DFT results

When CuPt-ordered InAlP2 (R3m) is calculated with DFT-PBE, the elastic constant C44 is 33.38 GPa.
Experimentally, bulk Si (Fd-3m) has a smallest direct gap of 3.45 eV (low temperature). We ran DFT-PBE on the (111) surface of diamond cubic Si (Fd-3m) (6.3 Å film, hydrogen-capped) and found that its theoretical smallest direct gap is 1.940 eV.